Simulation summary

B2 IrAl (Pm-3m), Pb substituting for Ir, 1 in 16 / HSE (remark: doubtful: it includes the strain energy of another functional's geometry) / substitutional energy: 6.7 eV
trigonal NbWS$_{3}$Se (P3m1, No. 156), P$_{\mathrm{Se}}$ defect (site 1 of 2), 12.5% P / GFN1-xTB (tight binding) (remark: doubtful: it relaxed to a cell whose proportions differ from the given one's by over 8%) / mean density of states in a window of roughly ±0.4 eV centred on E$_{F}$: 0.598 states/eV per atom